Simulation summary

crystal	symmetry	system	method	remark	electronic density of states near the Fermi level (within about 0.4 eV) [states/eV per atom]
ordered Ge0.125Sn0.875	P-43m	-	PBE+D3(BJ)	-	0.100
SnSi2Ge3	P3m1	-	DFT (PBEsol)	-	0.092
TaSnS4	P2/m	-	PBE+D3(BJ)	-	0.316
Al3V3C4O4	Pm	neutral C vacancy (site 2 of 4), 28-atom cell	DFT (r2SCAN)	doubtful: the average over energy may be far from the value at the Fermi level itself, and can even change the other way	0.219
SrNb3O6	R3m	Y_Sr, sublattice concentration 1/7	DFT (r2SCAN)	-	0.414
HfZr5N6	P-6m2	B_N (site 3 of 3), 16.7% B doping	LAK	-	0.329
TiSi	Cmmm	In_Si, (010)-oriented, in-plane biaxial strain of +0.8%, 1 of 16 sites doped	optB88-vdW	-	0.612
Si4Ge3C	P-43m	C_i⁰, 32 atoms per supercell	DFT (PBEsol)	-	0.213
B3N2P	P3m1	S substituting for P, 1 in 4	DFT (r2SCAN)	-	0.085
TaWS2Se2	P3m1	As_S (next to 3 W), 25% As-doped, under -2.4% (0001) epitaxial strain	DFT (LDA)	doubtful	0.556
Pt2Bi3Sb	R-3	-	DFT (r2SCAN)	-	0.286
WAl12	Im-3	-	DFT (PBE)	-	0.334